Calculated properties

Task: estimate the r2SCAN+rVV10 result for trimethylindium (TMI) on pristine IrO$_{2}$(110) (coverage 0.83 per nm², reacted: split into InCH3 (on Ir and O), CH3 (on O) and CH3 (on Ir), 2 In-C bonds opened) (remark: distant slab atoms move, so it may depend on the cell's size; the thin slab distorts).
Answer: shortest In(adsorbate)-Ir(surface) bond length 2.60 Å, shortest In(adsorbate)-O(surface) bond length 2.21 Å, shortest C(adsorbate)-Ir(surface) bond length 2.05 Å and shortest C(adsorbate)-O(surface) bond length 1.41 Å